Calculated properties

CsAuS in Cmcm / PET-OMAD-S (machine-learned potential) / K_0 14 GPa
TaNbAsP in #7, (010) biaxial strain, ε = +1% / r²SCAN / calculated electronic band gap 0.00 eV
CsCu2F3 in #71 / PET-MAD-S 1.6 (machine-learned potential) (remark: doubtful: it relaxed to a cell whose proportions differ from the given one's by over 8%; without LO-TO splitting) / highest optical phonon frequency at Γ 428 1/cm
Sc2YAl2N5 in #160, (0001) biaxial strain, ε = +1.5% / PBEsol / lowest zone-center optical phonon frequency (negative if imaginary) 111.0 1/cm
MgLaY in #107, +2.25% shear, axes [110] and [001] / PBEsol (remark: without LO-TO splitting) / highest optical phonon frequency at Γ 223 1/cm
K2TlTaSe4 in #121, same cell size and shape as Rb2TlTaSe4 / TM / calculated smallest valence-to-conduction band gap at the same k-point 2.225 eV
Ti2PdAg in #225 / PBEsol+SOC / magnetization M 0.26 μB per atom
BaMgAu in #129 / r²SCAN / average DOS within approximately ±0.2 eV of the Fermi level 0.684 states/eV per atom / Drude plasma energy ħω_p averaged over directions 4.059 eV / intraband plasma energy for polarisation parallel to the basal plane 4.453 eV / unscreened plasma frequency along c 3.123 eV / orientation-averaged ρλ product 16.20 10⁻¹⁶ Ω m² / resistivity–mean free path product in the basal plane 13.75 10⁻¹⁶ Ω m²